At the optB86b-vdW level, neutral H in an interstitial position (H$_\text{i}$) in GaPd$_2$Mg in P4/mmm (32-site supercell, all Δμ = 0 relative to the elemental phases) (remark: doubtful: it includes the strain energy of another functional's geometry) shows a defect formation energy of 0.69 eV.
According to r²SCAN, a neutral Ge vacancy (site 4 of 4) in SnSiGe2 in Pmc21 (32-atom cell, from the pure elements) (remark: doubtful) has a defect formation energy of 1.89 eV.
At the LDA level, a neutral Al monovacancy (V$_\text{Al}$) in AlIn$_5$P$_5$Sb in P3m1 (48-site supercell, all Δμ = 0 relative to the elemental phases) (remark: doubtful: it includes the strain energy of another functional's geometry) shows a defect formation energy of 4.13 eV.
According to MACE-MPA-0 (machine-learned potential), a neutral Cd monovacancy (V$_\text{Cd}$) (site 4 of 4) in Zn$_3$HgCd$_4$Se$_8$ in Cm (32-site supercell, all Δμ = 0 relative to the elemental phases) has a defect formation energy of 2.19 eV.
At the r²SCAN level, neutral antisite Cu on the Ge sublattice (Cu$_\text{Ge}$) in TiCuGe in P6$_3$mc (36-site supercell, all Δμ = 0 relative to the elemental phases) shows a defect formation energy of 0.86 eV.
According to HSE, a neutral Te vacancy (site 1 of 2) in Ag2SnSiTe4 in Fmm2 (32-atom cell, from the pure elements) (remark: doubtful: it includes the strain energy of another functional's geometry) has a defect formation energy of 1.24 eV.
According to GGA-PBEsol, neutral antisite Se on the Te sublattice (Se$_\text{Te}$) (next to 1 Cd and 5 Pb) in CdPb$_5$Se$_3$Te$_3$ in P1 (24-site supercell, all Δμ = 0 relative to the elemental phases) has a defect formation energy of -0.27 eV.
According to PET-OMat-S (machine-learned potential), neutral He in an interstitial position (He$_\text{i}$) in GaK in Pnma (Ga-rich limit, 32-atom supercell) has a defect formation energy of 0.06 eV.
According to r2SCAN+rVV10, a neutral Ni monovacancy (V$_\text{Ni}$) in Ni$_2$SrSi$_2$N in I4/mmm (30-site supercell, all Δμ = 0 relative to the elemental phases) has a defect formation energy of 2.12 eV.
According to HSE, a neutral Zn monovacancy (V$_\text{Zn}$) in ZnSr$_3$N in Pm$\bar{3}$m (35-site supercell, all Δμ = 0 relative to the elemental phases) (remark: doubtful: it includes the strain energy of another functional's geometry) has a defect formation energy of 0.38 eV.
At the LDA level, a neutral S vacancy (site 2 of 5) in Hg2Zn6S5Se3 in R3m (48-atom cell, from the pure elements) (remark: doubtful: it includes the strain energy of another functional's geometry) shows a defect formation energy of 2.82 eV.
At the r²SCAN level, a neutral O vacancy (site 2 of 4) in CaMnGe2O7 in C2 (33-atom cell, from the pure elements) shows a defect formation energy of 3.32 eV.